Compound	System	Functional	Remark	Result
SiO<sub>2</sub>/GaN (polar faces)	Ga dangling bond (backed by three N) (charge 0; spin moment 1 μB; 0.6 Å into the GaN from the interface at the Ga face (0001) of GaN; nearest its centre are Ga at 0.0 Å, N at 2.0 Å and N at 2.0 Å) in a stack	PBEsol on HSE06 geometries	atoms' shifts narrowly missed their lab check; one small model of the interface	defect-induced initial-state Ga 2p core-level shift for one atom 0.0 Å from the defect center 0.33 eV; initial-state N 1s core-level shift (CLS) in binding energy due to the defect for a single atom at 2.0 Å from its centre (lower in value of 2 inequivalent sites there) 0.03 eV; defect-induced N 1s XPS binding energy shift in the initial-state approximation, averaged over the 2 atoms forming the higher-valued of 2 sets located 2.0 Å from the center of the defect 0.11 eV; mean defect-induced chemical shift of the gallium 2p binding energy (initial state, 3 atoms at 3.1 Å from the defect centre) 0.00 eV; mean defect-induced chemical shift of the gallium 2p binding energy (initial state, 4 atoms at 3.2 Å from the defect centre) 0.03 eV; defect-induced initial-state O 1s core-level shift for one atom 3.2 Å from the defect center 0.03 eV
amorphous HfO2 on amorphous InGa3Zn2O8	C on O's site with added H (charge +4; spin moment 1 μB; 1.0 Å into the amorphous InGa3Zn2O8 from the interface; nearest its centre are O at 1.2 Å, O at 1.9 Å and C at 2.0 Å) in a stack	PBEsol on HSE06 geometries	atoms' shifts narrowly missed their lab check; one small model of the interface; includes a wider rearrangement of the stack; atoms move off their sites; a lower structure may be missing	defect-induced initial-state Ga 2p core-level shift for one atom 4.1 Å from the defect center 0.51 eV; defect-induced initial-state O 1s core-level shift for one atom 4.4 Å from the defect center 0.05 eV; defect-induced initial-state O 1s core-level shift for one atom 4.7 Å from the defect center 0.89 eV; defect-induced initial-state Zn 2p core-level shift for one atom 4.7 Å from the defect center 0.64 eV; defect-induced initial-state O 1s core-level shift for one atom 4.8 Å from the defect center 0.17 eV